We ran r2SCAN+rVV10 on the reaction O-WCl5* + H → O-WCl4* + HCl (ligand's removal by a hydrogen atom; following O-H* + WCl6 → O-WCl5* + HCl; the grafted W is bonded to one O of the surface) on α-cristobalite SiO2(101) with 4.9 single silanols per nm² (1.63 nm² cell) and found that its E_HOMO − E_vac of the slab before the reaction step is -8.19 eV, its lowest unoccupied energy level of the starting slab with respect to vacuum is -6.00 eV, its vacuum-aligned highest occupied eigenvalue of the slab in the final state without any gas-phase product is -6.16 eV and its post-reaction slab LUMO (vs. vacuum, any volatile product removed) is -5.17 eV. When the etch step (*C)3Si• + SF6(g) → (*C)3SiF + SF5(g) (the dangling bond taking F from SF6) on 4H-SiC(0001) with a monolayer of H (one on each outermost Si atom) (0.98 nm² cell) is calculated with r2SCAN+rVV10 (remark: on the hexagonally stacked one of this polytype's two terraces), the E_HOMO − E_vac of the slab before reaction is -5.37 eV, the pre-reaction lowest unoccupied energy level of the slab with respect to vacuum is -3.63 eV and the change in outward dipole moment per cell from the initial surface to the transition state is -0.20 e Å. When the etch step (*Ge)(*GeH)2Ge(OH) + H2O(g) + H2O(g) → (*Ge)(*GeH)Ge(OH)2 + *GeH2 + H2O(g) (H2O breaking the Ge-Ge chain bond, with a second H2O as the proton's relay) on Ge(110) surface with each topmost Ge atom bonded to one H atom (1.36 nm² cell) is calculated with r2SCAN+rVV10 (remark: its k-points omit Γ, so the gap may be too wide), the E_HOMO − E_vac of the slab before reaction is -5.13 eV, the pre-reaction lowest unoccupied energy level of the slab with respect to vacuum is -3.00 eV and the vacuum-aligned highest occupied level of the product slab, free of gaseous products is -5.03 eV. When the etch step *GaBr2 + HBr(g) → *GaBr2-Br + H (on 1 As), where Br is shared with In (HBr splitting its H-Br bond; once the site has reacted with 2 HBr) on bare In0.5Ga0.5As(110) (1.46 nm² cell) is calculated with r2SCAN+rVV10 (remark: its k-points omit Γ, so the gap may be too wide; the alloy is an ordered stand-in), the E_HOMO − E_vac of the slab before reaction is -5.67 eV and the pre-reaction lowest unoccupied energy level of the slab with respect to vacuum is -4.07 eV.